Computed values

MgLu2O4 in Cmce was studied in HSE06, where its calculated density equals 8.753 g/cm^3, its mean NN distance equals 2.033 Å, its lattice parameter a equals 5.338 Å, its lattice constant b equals 11.34 Å, its unit-cell parameter c equals 5.492 Å and its average of the 8 shortest interatomic distances from the Lu site equals 2.485 Å.
Within r2SCAN, In4NPSb2 in I-4 is found to have a calculated density of 5.831 g/cm^3, a mean NN distance of 2.409 Å, a lattice parameter a of 6.034 Å, a unit-cell parameter c of 11.70 Å and a mean Sb–neighbor distance (4 nearest neighbors) of 2.827 Å.
Within r2SCAN, Mg4HgTe5 in R3m is found to have a calculated density of 4.553 g/cm^3, a mean NN distance of 2.805 Å, a lattice parameter a of 4.594 Å, a unit-cell parameter c of 56.03 Å and an average of the 4 shortest interatomic distances from the Mg site of 2.803 Å.
Li2GeF6 in P-31m was studied in r2SCAN, where its calculated density equals 3.876 g/cm^3, its mean NN distance equals 1.855 Å, its lattice parameter a equals 4.776 Å, its unit-cell parameter c equals 4.348 Å and its average of the 6 shortest interatomic distances from the Ge site equals 1.814 Å.
Within r2SCAN, Hf2VTiN4 in Pmm2 is found to have a calculated density of 9.963 g/cm^3, a mean NN distance of 2.160 Å, a lattice parameter a of 3.145 Å, a lattice constant b of 4.402 Å, a unit-cell parameter c of 6.162 Å and an average of the 6 shortest interatomic distances from the V site of 2.196 Å.
NbPt2Cu in P4/mmm was studied in r2SCAN, where its calculated density equals 15.13 g/cm^3, its mean NN distance equals 2.758 Å, its lattice parameter a equals 3.943 Å, its unit-cell parameter c equals 3.859 Å and its average of the 12 shortest interatomic distances from the Pt site equals 2.768 Å.
CdBeZn2O4 in I-42m was studied in HSE06, where its calculated density equals 5.884 g/cm^3, its mean NN distance equals 1.809 Å, its lattice parameter a equals 4.618 Å, its unit-cell parameter c equals 8.367 Å and its average of the 4 shortest interatomic distances from the Cd site equals 2.185 Å.
Within r2SCAN, B3 BeS (+1% isotropic strain within the (110) plane) is found to have a calculated density of 2.322 g/cm^3, a mean NN distance of 2.115 Å, a shortest S–neighbor distance in the first coordination shell of 2.115 Å, a maximum first-shell bond length around sulfur of 2.127 Å and an out-of-plane strain ε⊥ for the (110) orientation of -0.437 %. Experiment gives unstrained BeS (ZnS type, F-43m) a density of 2.36 g/cm³.
Mg2Sn3O8 in C2/m was studied in r2SCAN, where its calculated density equals 5.473 g/cm^3, its mean NN distance equals 2.035 Å, its lattice parameter a equals 10.02 Å, its lattice constant b equals 6.127 Å, its unit-cell parameter c equals 5.353 Å and its conventional unit cell angle β equals 100.3 °.
PbSi3C3Sn in Pm was studied in r2SCAN, where its calculated density equals 5.772 g/cm^3, its mean NN distance equals 1.987 Å, its lattice parameter a equals 6.178 Å and its lattice constant b equals 3.217 Å.
Within r2SCAN, HfTa2AlC4 in Pmmm is found to have a calculated density of 11.52 g/cm^3, a mean NN distance of 2.198 Å, a lattice parameter a of 3.159 Å, a lattice constant b of 4.472 Å, a unit-cell parameter c of 6.278 Å and an average of the 6 shortest interatomic distances from the Ta site of 2.230 Å.
Zn3ZrTi2N6 in P31m was studied in r2SCAN, where its calculated density equals 5.789 g/cm^3, its mean NN distance equals 1.990 Å, its lattice parameter a equals 5.443 Å, its unit-cell parameter c equals 5.223 Å, its mean Zr–neighbor distance (6 nearest neighbors) equals 2.196 Å and its mean Ti–neighbor distance (6 nearest neighbors) equals 2.117 Å.